{"formula": "a-InGaZnO4 (cooling rate 270 K/ps)", "case": "O atom (bonded to 1 In and 2 Ga at 1.87 to 2.13 Å), non-defective cell, melt-quench realization 1", "xc": "HSE06 on r2SCAN geometries", "remark": "such values missed their lab check; a learned potential made the glass", "quadrupole coupling C_Q of ¹⁷O [MHz]": 6.28}